First-principles data

Crystal; System; Functional; Remark; Binding energy (positive if bound) relative to 2 separate atoms of interstitial F 8.9 Å into the GaAs (Fermi level at mid-gap of GaAs) [eV]; Binding energy (positive if bound) relative to 2 separate atoms of interstitial F 8.9 Å into the GaAs (Fermi level at the CBM of GaAs) [eV]
V_As+2F defect near the interface of Al2O3 on GaAs(001) with an As-terminated surface; 0.7 Å into the GaAs from interface 1, the upper As-terminated (001) face of GaAs against Al2O3; r2SCAN; "one site in one model; includes a wider rearrangement of the stack; the defect moves or rebonds away from this site; not checked against measurements"; 6.07; 4.71